compound	space group	system	functional	remark	result
NaMgPO3	C2/c	on the lattice of NaMgBO3	PBEsol	-	density of states within about 0.4 eV of the Fermi energy 0.178 states/eV per atom
Cs2AgYF6	P4/mmm	P4/mmm atomic arrangement with 67% mixed pairs	PBE	-	energy per atom referenced to the Fm-3m atomic arrangement 21.84 meV atom⁻¹
In2SeS	Pmn21	-	r2SCAN	-	unit-cell parameter a 4.050 Å; cell length b 4.810 Å; cell length c 10.84 Å; crystallographic density Dx 5.356 g/cc; avg. NN distance rNN 2.568 Å; shortest Se–X distance (X in the first shell) 2.642 Å
LuGaO3	C2/m	-	WC	doubtful	directional harmonic mean hole mass ⟨1/mh*⟩⁻¹ 1.216 m₀
SrCaTiO4	I4mm	biaxial ε∥ = -3%, (001) plane	PBE	-	cell volume per atom 13 Å³ per atom
NbWMo3	Fmm2	(001) plane strained biaxially by +2%, remaining dimensions unchanged	PBEsol	-	avg. NN distance rNN 2.734 Å; shortest Mo–X distance (X in the first shell) 2.717 Å; longest Mo bond length in the first coordination shell 3.236 Å
In6GaAlN8	Pm	-	PET-OMAD-S (machine-learned potential)	-	isotropic shear modulus μ (Hill approximation) 56.19 GPa; Young's modulus (Voigt–Reuss–Hill average) 148.8 GPa
MoSnS4	Cmmm	-	r2SCAN	-	longest S bond length in the first coordination shell 2.901 Å